{"compound": "GeSi₄", "space_group": "I4̄m2, No. 119", "method": "MS1", "cell volume per atom [Å³/atom]": 20.6}
{"compound": "HgSr₂O₂Br₂", "space_group": "C2/m, No. 12", "method": "MACE-MPA-0 (machine-learned potential)", "cell volume per atom [Å³/atom]": 24.5}